DFT results

We ran PBEsol ΔSCF on r2SCAN+rVV10 geometries on a C atom (in C7H9Ru; bonded to 3 C and Ru) of the adsorbed product of the step O-H* + Ru(EtCp)(dmpd) → O-Ru(EtCp)* + Hdmpd (dmpd = 2,4-dimethylpentadienyl) on α-cristobalite SiO2(101) with 4.9 single silanols per nm² (coverage 0.61 per nm²) (remark: its lab check passed, but had no case like this; the product may have lower forms) and found that its BE(C 1s) relative to E_vac of the surface prior to adsorption (single-line experimental calibration) is 290.73 eV.